Computed values

When an m-HfO2 (110) slab in vacuum (P21/c, 8 cation layers) (NH3 uptake: 3 per 38 Å² per face) is calculated with r2SCAN+rVV10 (remark: not checked against measurements), the effective coordination number in cation layer 1 (counted from the surface, mean of both faces) is 6.4, the effective coordination number in cation layer 2 (counted from the surface, mean of both faces) is 6.8, the effective coordination number in cation layer 3 (counted from the surface, mean of both faces) is 6.7 and the effective coordination number in cation layer 4 (counted from the surface, mean of both faces) is 6.8.